Calculated properties

Compound, Space group, Case, Theory, Remark, Result, measured
A15 Cr3Rh, No. 223, "Au-on-Rh substitution, sublattice concentration 1/8", DFT (r2SCAN), -, average DOS within approximately ±0.4 eV of the Fermi level 1.322 states/eV per atom, -
AuAg12Sn6, R-3, -, DFT (r2SCAN), -, lattice parameter along the a axis 11.93 angstrom; unit-cell parameter c 9.356 angstrom, -
C2N3Ti8(110) surface, No. 12, 15.3 Å thick layer, hybrid DFT (HSE06), -, average DOS within approximately ±0.2 eV of the Fermi level 0.427 states/eV per atom, -
CdIn4P4Se, R3m, -, mBEEF, doubtful: it includes the strain energy of another functional's geometry, E_f -0.4 eV/atom, -
La2Pt5Zn5, Pmmm, -, hybrid DFT (HSE06), -, average DOS within approximately ±0.4 eV of the Fermi level 0.369 states/eV per atom, -
SnZnTe2, P63mc, -, HISS, -, calculated energy band gap 0.7 eV, -
Nb5Ir7, Pmm2, -, r²SCAN+SOC, -, average DOS within approximately ±0.4 eV of the Fermi level 0.787 states/eV per atom, -
CaV2O5, Pmmn, "Nb substituting for V, 25% Nb", rVV10, "not the ground state; doubtful: the moment doesn't fit the electron count, so bands are partly filled on this k-mesh", total spin moment per cell 3.188 μB; largest local spin magnetic moment μ_spin 1.146 μB, -
ZrGe2Si3N8, Imm2, "neutral Zr-on-Ge antisite, 28-atom cell, from the pure elements", DFT (r2SCAN), -, defect formation energy -2.4 eV, -
RhSc3(010) surface, No. 62, 4.2 Å thick layer, hybrid DFT (HSE06), -, calculated energy band gap 0.0 eV, "bulk RhSc3 (phase not stated): band gap 0 eV (a metal, no gap)"
GeSbV, -, "(100)-oriented film, slab thickness of about 7 Å, indexed in the ordered cell, V atoms nearest the surface replaced with Nb", DFT (PBEsol), -, calculated energy band gap 0.0 eV, -
Nb6SeS3, Amm2, -, r²SCAN+D3(BJ), -, mean bond length at the S site for 5-fold coordination 2.559 angstrom, -
As2Ba4Se, No. 227, -, hybrid DFT (HSE06), -, calculated energy band gap 1.7 eV, -
AlIrMgTi, No. 216, -, hybrid DFT (HSE06), -, calculated max. energy gap near EF 1.625 eV; calculated energy gap between occupied and unoccupied states 1.625 eV, -
Ag2Ga7Sr3, No. 12, -, AM05, -, average DOS within approximately ±0.4 eV of the Fermi level 0.379 states/eV per atom, -
Zn5CdB2P2O14, P1, -, DFT (PBEsol), -, hole conductivity effective mass (directional harmonic mean) 1.904 m_0; ΔH_mix relative to Zn3BPO7 (Cm) and Cd3BPO7 (Cm) -0.525 meV per atom, -
ZnSnAsSb, I212121, "In substituting for Sn, 1 in 8", DFT (r2SCAN), -, lattice parameter along the a axis 6.064 angstrom; lattice parameter b 6.064 angstrom; unit-cell parameter c 12.29 angstrom; mean dopant–neighbour distance over the 4 closest atoms 2.731 angstrom; ΔV_atom/V_atom -0.431 %, -
CuGaSrZn2(100) surface, No. 44, 8.5 Å thick layer, DFT (r2SCAN), -, E_surf 0.9 J m-2, -
Ga5PSb4(100) surface, No. 44, 8.5 Å thick layer, DFT (PBEsol), -, E_surf 0.6 J m-2, -
AlGa7N6P2, No. 156, "neutral native Al interstitial, periodic cell with 48 atoms", optB88-vdW, -, average DOS within approximately ±0.4 eV of the Fermi level 0.071 states/eV per atom, -
RuTa8, No. 139, -, MACE-MPA-0 (machine-learned potential), -, K0 235 GPa, -
AlCaGa2Mg(100) surface, No. 119, 4.2 Å thick layer, PET-OMat-S (machine-learned potential), -, E_surf 0.8 J m-2, -
ScPt4Al3, R-3m, "neutral Sc vacancy, 32-atom cell, from the pure elements", DFT (r2SCAN), -, defect formation energy 4.1 eV, -
MnNiSe2(10-10) surface, No. 164, 9.4 Å thick layer, DFT (r2SCAN), -, average DOS within approximately ±0.2 eV of the Fermi level 0.675 states/eV per atom; spin polarisation in the vicinity of the Fermi level -8.25 %; largest local spin magnetic moment μ_spin 4.530 μB, -